Ca8Pd2Sb (C2/m); DFT-r2SCAN; ρλ along the worst axis: 37.4 ×10⁻¹⁶ Ω m²